Compound; Space group; Case; Method; Result
tetragonal CaGeN; P4/nmm; neutral vacancy on the Ca sublattice, supercell size: 24 atoms; GGA-PBEsol; DOS near E_F (about ±0.4 eV) 0.181 states/eV per atom
orthorhombic NaCdAs(001) surface; Pnma; d_slab = 4.0 Å; HSE; electron affinity 2.32 eV
MgScHf; -; (100) thin film, film thickness ~8 Å; GGA-PBEsol; "cell length a 3.173 Å; lattice parameter b 13.23 Å; average nearest-neighbor distance ⟨d_NN⟩ 3.030 Å; vertical distance between the top and bottom atoms 6.500 Å"
Sr3Rh4Zn2; -; (001) thin film, ~8 Å thick, indexed on the ordered crystal's axes, outermost Rh replaced by Pt; HSE; WF 2.86 eV